Within r2SCAN, Sc on Al's site next to interstitial H in wurtzite AlN in P63mc (charge -1, Cs symmetry, local vibrational mode: the 3rd highest of 3) is found to have a harmonic vibrational frequency of 1298 cm^-1 and a harmonic LVM frequency ω after D-for-H substitution at the defect of 956 cm^-1.
CsCl-type LiAg in #221 ((001)-oriented single crystal, current in the (001) plane at 90° to [100], completely diffuse boundary scattering at the surfaces) was studied in r²SCAN + a Boltzmann size-effect model (remark: not checked against measurements; its bulk resistivity comes from a calculation that missed its lab check), where its 295 K resistivity of a square nanowire, 5 nm × 5 nm cross-section equals 21.7 micro-ohm cm, its 295 K resistivity of a square nanowire, 10 nm × 10 nm cross-section equals 14.5 micro-ohm cm and its 295 K resistivity of a square nanowire, 20 nm × 20 nm cross-section equals 11.0 micro-ohm cm.
Within harmonic transition-state theory on optB88-vdW//rev-vdW-DF2, the elementary step Ru(CH2C(CH)CH2)(CO)3* → Ru(CO)3* + CH2C(CH)CH2* over the Ru(0001) slab (remark: the same calculation in rev-vdW-DF2 missed its lab check on barriers; only an estimate, as no saddle converged) is found to have a base-10 logarithm of the per-site reverse rate constant in s⁻¹ at 300 °C and unit coverages of 9.1.
an isolated pair of neutral As and Xe atoms (lowest electronic state found, head-on collision, by centre-of-mass energy) was studied in scalar-relativistic Hartree-Fock (remark: not checked against measurements), where its r_min at 1000 eV equals 0.675 Å and its r_min at 3000 eV equals 0.4743 Å.
gaseous Nb(NtBu)(OH)⁺ (doublet, cation of: (tert-butylimido)(hydroxo)niobium) was studied in ωB97X-D3(BJ), where its internuclear separation R(Nb–N) equals 1.701 Å, its internuclear separation R(Nb–O) equals 1.840 Å and its ∠N–Nb–O equals 106 deg.
Within r²SCAN + T-matrix and Boltzmann transport, substitutional lead in Ge (electrically neutral) (remark: this method missed its lab check) is found to have a κL at room temperature with 1 × 10¹⁷ defects/cm³ of 60.2 W/mK, a lattice component of the thermal conductivity at room temperature with 1 × 10¹⁸ defects per cm³ of 59.1 W/mK, a lattice thermal conductivity (LTC) with 1 × 10^19 defects/cm^3 at room temperature of 53.0 W/mK, a phonon thermal conductivity at room temperature and a defect density of 1 × 10²⁰ cm⁻³ of 35.9 W/mK and a lattice thermal conductivity at room temperature for a defect concentration of 1 × 10²¹ cm⁻³ of 15.1 W/mK.
Within ωB97M-V//ωB97X-D3(BJ), the gas-phase dissociative electron attachment e⁻ + HfCl(NMe2) → HfCl + NMe2⁻ (remark: not checked against measurements; the spin-orbit correction may lower a closed shell slightly too much) is found to have a thermodynamic threshold (T = 0 K) of 3.57 eV.
The reaction AlMe* → Al* + Me* (further dissociation; following AlMe3 → AlMe2* + Me* and then AlMe2* → AlMe* + Me*; the grafted Al is bonded to four Mo of the surface) on uncovered Mo(110) surface (1.12 nm² supercell) was studied in r²SCAN+rVV10 (remark: not checked against measurements), where its reaction energy into the product at the optimal site identified equals -0.11 eV.
Within r²SCAN+rVV10 on rescaled PBEsol geometries, the (3 -1 1) surface of NiAl in Pm-3m (unreconstructed, vicinal to Al-ended (100), lowest-energy edge termination in PBEsol at midway chemical potentials, whose least coordinated atom is Al with 7 neighbours, with 1 fewer Al atom per period than the crystal and its terraces would have) (remark: not checked against measurements) is found to have an E_vac − EF of 4.36 eV.
Within PBEsol, polar orthorhombic (Pca21) HfO2 with La on 6.25% of the cation sites and Nb on 6.25% of the cation sites ((001) film at -2% biaxial strain, one quasi-random Hf28La2Nb2O64 cell, single domain, axis 1 the long one and 3 along the polarization as counted from fluorite) (remark: not checked against measurements) is found to have an elastic stiffness constant C44 of 87 GPa, an elastic stiffness constant C55 of 92 GPa and an elastic stiffness constant C66 of 138 GPa.
Within HISS, O-deficient site (V_O) with added N close to the a-Al2O3/a-InGaZnO4 interface (0.2 Å into the a-InGaZnO4 from interface 1) (remark: one site in one model; the glass itself may hold the carrier; includes a wider rearrangement of the stack; the same calculation in HSE06 missed its lab check) is found to have a thermodynamic transition level ε(+2/0) relative to the valence band maximum of amorphous InGaZnO4 of 2.91 eV and a thermodynamic transition level ε(+2/-1) relative to the valence band maximum of amorphous InGaZnO4 of 2.91 eV.
the asymmetric 52.2° grain boundary (5 -11 3)/(-5 -9 7) (Σ31) in CsCl-type RuAl was studied in LAK + Landauer transport (remark: the same calculation in r2SCAN missed its lab check on pure metals' clean boundaries; a lower structure may exist; without spin, though a magnetic state lies lower), where its specific resistance equals 1.79 fΩ m², its average electron reflection coefficient, incident from the (5 -11 3) grain equals 70.3 %, its average electron reflection coefficient, incident from the (-5 -9 7) grain equals 71.2 % and its Landauer–Büttiker conductance per unit area equals 0.3956 ×10¹⁵ S/m².
A defect pair of substitutional tungsten on the indium site and a zinc antisite on the gallium site in InGaZnO4 (indium gallium zinc oxide) in #10 (Ga and Zn ordered in rows, charge +2, on the In site with 6 O at 2.15 to 2.21 Å, atom: Zn with 5 O at 1.96 to 2.18 Å, part of the defect) was studied in r2SCAN, where its QTAIM atomic charge of Zn in the ground state equals 1.34 e and its Δq_Bader(Zn) relative to the pristine bulk equals 0.01 e.
the Ta-Pt compound TaPt2 in #63 (r2SCAN-relaxed structure, c < b < a) was studied in LAK, where its ballistic conductance per unit area across the (111) plane equals 0.468 ×10¹⁵ S/m².
the reaction CHC(O)CH2O* + O* → CHC(O)CHO* + OH* on the Cu(111) surface was studied in optB88-vdW//rev-vdW-DF2 (remark: not checked against measurements), where its reaction energy with each species adsorbed separately equals -0.29 eV.
Within scalar-relativistic CCSD(T), the isolated neutral Sb–Ir diatomic system (lowest-energy state found, zero impact parameter, as a function of c.m. collision energy) (remark: not checked against measurements; lacks spin-orbit coupling, which matters here) is found to have a r_min at 1 eV of 1.895 Å, a r_min at 3 eV of 1.836 Å, a r_min at 10 eV of 1.700 Å, a r_min at 30 eV of 1.516 Å, a r_min at 100 eV of 1.262 Å and a r_min at 300 eV of 1.011 Å.
Experiment gives CoSi (P213) a formation enthalpy of -24 kcal/mol (FeSi type). B20 CoSi in P213 was studied in r²SCAN+rVV10//rev-vdW-DF2 in VASP, where its ΔEf equals -0.51 eV per atom.
the isolated neutral Mo–Cd diatomic system (pair energy minus the sum of the isolated-atom energies, lowest state found) was studied in scalar-relativistic MP2 (remark: not checked against measurements), where its V(r = 0.9 Å) equals 347.8 eV, its V(r = 1 Å) equals 218.0 eV, its V(r = 1.1 Å) equals 141.2 eV, its V(r = 1.2 Å) equals 93.61 eV, its V(r = 1.3 Å) equals 63.18 eV and its V(r = 1.4 Å) equals 43.30 eV.
interstitial H in amorphous In-Ga-Zn oxide (In:Ga:Zn = 3:1:2) (168-atom sample no. 7, Fermi level at the conduction band minimum, against ½H2) was studied in HSE06 (relaxed in HSE06) (remark: a learned potential made the glass; not checked against measurements), where its formation energy of the most favorable site in the +1 charge state equals -1.26 eV and its minimum formation energy across sites in the -1 charge state, excluding non-hydride configurations at -1 equals 0.48 eV.
An O atom (neighbours Zn at 1.91 Å (which has 5 O), In at 2.16 Å (6 O), In at 2.21 Å (6 O), In at 2.26 Å (6 O)) in non-crystalline In-Zn oxide of metal composition In:Zn = 1:1 (quenched sample no. 4, free of defects, convolved with a 1 eV broadening function, energies calibrated on the observed peak of ZnO) was studied in LAK with a full core hole on r²SCAN geometries (remark: not checked against measurements; a learned potential made the glass), where its X-ray absorption cross-section σ at O K-edge peak 1 of 2 equals 0.89 Mb and its absolute height of the 2nd of 2 peaks in the oxygen K-edge absorption spectrum equals 0.69 Mb.
Within a collision-limit estimate on ωB97M-V//PBE0-D3(BJ), the gas-phase reaction WCl4(NH2)2 → WCl3(NH2)2 + Cl (remark: not checked against measurements) is found to have a log10 k∞ (s⁻¹), upper bound, 200 °C of -3.0, a log10 k∞ (s⁻¹), upper bound, 300 °C of 0.6 and a log10 k∞ (s⁻¹), upper bound, 400 °C of 3.1.
Within HISS + transition-state theory with a kT/h prefactor, a regular O atom near the interface of HfO2/SiO2 on Si(001) (1.3 Å into the amorphous SiO2 from interface 1, the upper (001) face of Si against SiO2, total charge +1, reaction: H in a bond of the channel → H on the interface's O) (remark: one path at one site in one model; the reactants have a lower arrangement; not checked against measurements) is found to have a base-10 logarithm of the zero-point-corrected forward rate in s⁻¹ at 125 °C of -10.1 and a base-10 logarithm of the zero-point-corrected forward rate in s⁻¹ at 400 °C of -0.5.
Y in place of Hf paired with a vacancy of O at the 180° domain wall on (010) in polar orthorhombic (Pca21) Hf0.5Zr0.5O2 (with the tetragonal pattern reversed and the polar layers in register, which is locally Pbca, cations ordered in planes that alternate along c, charge +1, defect at (0, 0, 0) and (0.25, -0.25, -0.25) of the non-polar parent's cell, 3-fold O site, one defect per 53 Å² of wall) was studied in LDA on r²SCAN+rVV10 geometries (remark: not checked against measurements; the defect partly reverses its neighbours; the defect changes its form as the wall passes; the defect's form is only metastable; uncorrected for its images' field, which can attract the wall), where its absolute domain-to-domain energy difference of the defect equals 0.162 eV.
a Si dangling bond (backed by three O) with added F near the interface of SiO2 on Si(110) (4.3 Å into the a-SiO2 from interface 2) was studied in r2SCAN (remark: one site in one model; shallow levels aren't counted; a lower structure may be missing), where its defect charge stable across the Si bandgap equals 0.00 e.
Within DD-PBE0 on HSE06 geometries, C on Si's site next to interstitial Co in diamond cubic Si in Fd-3m (charge 0, spin 1/2, about C2v symmetry, nucleus: Si with 4 Si at 2.36 to 2.44 Å, 4.7 Å from the atom with the most spin, mean of 2 alike) is found to have a spin-up minus spin-down electron count in the atom's Voronoi cell of -0.001 electrons.
Within LDA, wurtzite-structure GaN with 8.33% of its cation sites occupied by Nd (unstressed, one Ga44Nd4N48 SQS, +P to −P along the lowest unconstrained path located, 48 f.u. switched) (remark: not checked against measurements) is found to have a polarization switching barrier of 95.3 meV per formula unit.
Within r²SCAN+rVV10 on rev-vdW-DF2 geometries, an ordered monolayer of the thiol C11H25NS (R-SH → RS* + H*, R = 11-aminoundecyl, H* on a surface anion) on pristine Cu2O(111) (remark: this kind of calculation missed its lab check; a non-stoichiometric surface may be more stable; at one density or more, the molecules pull a cation off the surface, and may etch it; at one density or more, includes a rearrangement of the surface) is found to have a surface density that minimises the energy per molecule, of the two values 3.23 and 4.84 of 4.84 molecules/nm².
Within r2SCAN, Si_Hf in the TiN(001)/m-HfO2(010)/TiN(001) stack with 7.5 excess O per nm² (in m-HfO2, 3.4 Å from the outermost atomic plane of the electrode at interface 1, coordinated by 7 O, 9.4×10¹³ cm⁻²) (remark: one site in one model; the defect moves or rebonds away from this site; includes a wider rearrangement of the stack; not checked against measurements) is found to have a formation energy E_f with EF set by the electrode (Si and hcp Hf references) of 3.61 eV.
interstitial H in amorphous In-Ga-Zn-O with an In:Ga:Zn atomic ratio of 1:3:2 was studied in HISS (remark: a learned potential made the glass; not checked against measurements; some of its traps are shallow in r2SCAN, and may ionise in a larger cell), where its sample-to-sample standard deviation of the +1/-1 charge-state transition level, between the ground-state sites of each charge equals 0.16 eV.
the gas-phase reaction Rh(EtCp)(chd) + NH3 → Rh(NH2)(chd) + EtCpH (chd: 1,3-cyclohexadiene) was studied in PBE0-D3(BJ), where its size of the imaginary frequency along the reaction coordinate at the transition state equals 463 cm^-1, its N···H separation in the TS structure for the bond undergoing scission equals 1.608 Å, its Rh···C separation in the TS structure for the bond undergoing scission equals 3.121 Å, its r‡(C···H), forming equals 1.198 Å and its r‡(Rh···N), forming equals 2.049 Å.
the Σ9(5 5 11)/(1 1 13)[1-10] asymmetric tilt grain boundary of fcc aluminum was studied in r2SCAN (remark: not checked against measurements; may depend on the cell's size), where its W_sep equals 1.71 J m⁻².
the Ca-Pb compound Ca3Pb in #221 (structure optimized with r2SCAN) was studied in LAK (remark: its Fermi surface is small, so slight doping could change this greatly; it has a gap, or nearly one, in some functional, so may be no metal; the lattice has imaginary phonons at 295 K in one or more functionals), where its ρ₀λ product (constant mean free path approximation) equals 441 ×10⁻¹⁶ Ω m².